SrRuO3 in Imma by PBE → cell length a 5.567 Å, b 7.876 Å, lattice constant c 5.661 Å, mass per unit volume 6.333 g/cm^3, average nearest-neighbour interatomic distance 2.100 Å; vs experiment: SrRuO3 (orthorhombic perovskite, Pnma): density 6518 kg/m³
PbNbCSn in P3m1 by PBE → cell length a 3.407 Å, lattice constant c 8.822 Å, mass per unit volume 8.067 g/cm^3, average nearest-neighbour interatomic distance 2.326 Å, shortest Nb nearest-neighbour distance 1.948 Å, distance from Nb to its farthest first-shell neighbor 1.948 Å